Computed values

Zn2SeTe (Pmc2_1)
functional: DFT-r2SCAN
calculated minimum direct energy gap: 1.606 eV
observed: ZnSe0.5Te0.5 (alloy, F-43m): band gap 2.3 eV

wurtzite LiF
functional: r²SCANh
calculated minimum direct energy gap: 9.630 eV
observed: LiF (Fm-3m): band gap 13.6 eV (direct)